When Al4P3N in P-43m is calculated with PET-MAD-S 1.6 (machine-learned potential), the shear modulus (Hill average) is 62.27 GPa, the Young's modulus (Hill average) is 155.7 GPa, the elastic constant C11 is 159.2 GPa, the elastic constant C12 is 75.93 GPa, the elastic constant C44 is 81.54 GPa and the Poisson's ratio (Hill average) is 0.250.

We ran SevenNet-0 (machine-learned potential) on Ti4C3N in Pm-3m and found that its shear modulus (Hill average) is 157.4 GPa, its Young's modulus (Hill average) is 395.8 GPa, its elastic constant C11 is 524.7 GPa, its elastic constant C12 is 145.6 GPa and its elastic constant C44 is 138.9 GPa.

When Sc2B3N5 in C2 is calculated with PET-MAD-S 1.6 (machine-learned potential), the shear modulus (Hill average) is 112.5 GPa, the Young's modulus (Hill average) is 285.5 GPa, the Poisson's ratio (Hill average) is 0.270, the longitudinal speed of sound in a polycrystal is 9.891 km/s, the transverse speed of sound in a polycrystal is 5.556 km/s and the elastic Debye temperature is 892.6 K.

We ran PET-MAD-S 1.6 (machine-learned potential) on Ti2ZrTaSi8 in Amm2 and found that its shear modulus (Hill average) is 94.87 GPa, its Young's modulus (Hill average) is 230.8 GPa, its Poisson's ratio (Hill average) is 0.217, its longitudinal speed of sound in a polycrystal is 6.891 km/s, its transverse speed of sound in a polycrystal is 4.145 km/s and its elastic Debye temperature is 555.3 K.

When palladium (Pd) in Fm-3m is calculated with GFN1-xTB (tight binding), the shear modulus (Hill average) is 8.47 GPa, the Young's modulus (Hill average) is 24.93 GPa, the elastic constant C11 is 151.0 GPa, the elastic constant C12 is 148.4 GPa, the elastic constant C44 is 22.52 GPa and the Poisson's ratio (Hill average) is 0.472. In experiments on it, the shear modulus is 48.1 GPa (293 K), the Young's modulus is 117 GPa (99.5% purity), the C11 is 227.1 GPa (fcc, 298 K), the C12 is 176 GPa (cubic, single crystal, 298 K, adiabatic), the C44 is 71.2 GPa (0 K, adiabatic) and the Poisson's ratio is 0.39 (fcc, 298 K, annealed).

We ran MACE-MPA-0 (machine-learned potential) on NiMnS2 in R-3m and found that its shear modulus (Hill average) is 38.97 GPa, its Young's modulus (Hill average) is 100.7 GPa, its elastic constant C11 is 124.2 GPa, its elastic constant C12 is 45.02 GPa, its elastic constant C13 is 62.21 GPa and its elastic constant C33 is 144.4 GPa.

We ran PET-OMat-S (machine-learned potential) on Hf2WRuN4 in Pmmm and found that its shear modulus (Hill average) is 112.8 GPa, its Young's modulus (Hill average) is 296.0 GPa, its Poisson's ratio (Hill average) is 0.312, its longitudinal speed of sound in a polycrystal is 5.569 km/s, its transverse speed of sound in a polycrystal is 2.909 km/s and its elastic Debye temperature is 437.4 K.

We ran SevenNet-0+D3(BJ) (machine-learned potential) on Pb2ZrBa3O9 in P-3m1 and found that its shear modulus (Hill average) is 66.95 GPa, its Young's modulus (Hill average) is 168.3 GPa, its elastic constant C11 is 202.2 GPa, its elastic constant C12 is 69.45 GPa, its elastic constant C13 is 75.81 GPa and its elastic constant C33 is 193.5 GPa.

When MgCd2HgO4 in R3m is calculated with CHGNet 0.3.0 (machine-learned potential), the shear modulus (Hill average) is 16.08 GPa, the Young's modulus (Hill average) is 45.54 GPa, the elastic constant C11 is 113.6 GPa, the elastic constant C12 is 78.25 GPa, the elastic constant C13 is 75.37 GPa and the elastic constant C33 is 130.9 GPa.

When SnSi2 in Imma is calculated with GFN1-xTB (tight binding), the shear modulus (Hill average) is 29.30 GPa and the Young's modulus (Hill average) is 78.24 GPa.

When AlIn4BP6 in P3m1 is calculated with PET-OMAD-S (machine-learned potential), the shear modulus (Hill average) is 28.53 GPa, the Young's modulus (Hill average) is 75.70 GPa, the elastic constant C11 is 101.1 GPa, the elastic constant C12 is 57.92 GPa, the elastic constant C13 is 46.20 GPa and the elastic constant C33 is 159.8 GPa.

We ran PET-OMat-S (machine-learned potential) on ordered In0.5Ga0.5As0.375Sb0.625 in Pmm2 and found that its shear modulus (Hill average) is 24.01 GPa, its Young's modulus (Hill average) is 60.92 GPa, its Poisson's ratio (Hill average) is 0.269, its Vickers hardness (empirical estimate) is 3.626 GPa, its longitudinal speed of sound in a polycrystal is 3.777 km/s and its transverse speed of sound in a polycrystal is 2.124 km/s.